Calculated properties

K6MgH8 [Fm-3m] | r²SCAN | distance to the next valence band: 0.02 eV
monoclinic Na2ZrSe2S [C2/m, #12] | r²SCAN | distance to the next valence band: 0.03 eV
CsCdAlCl6 [P312] | r2SCAN+rVV10 | distance to the next valence band: 0.00 eV
hexagonal Cs2TeF6 [P63mc, #186] | r²SCAN | distance to the next valence band: 0.00 eV